{"compound": "adsorbed Au monomer on clean HfO2(-111) (monoclinic phase)", "method": "transition-state theory on rev-vdW-DF2 with r²SCAN+rVV10's prefactor", "remark": "the same calculation in r2SCAN+rVV10 missed its lab check on barriers", "hopping rate per path in the second easiest direction at 25 °C [s⁻¹]": 450000, "hopping rate per path in the second easiest direction at 100 °C [s⁻¹]": 1.1e+07, "hopping rate per path in the second easiest direction at 250 °C [s⁻¹]": 4e+08, "hopping rate per path in the second easiest direction at 400 °C [s⁻¹]": 2.9e+09}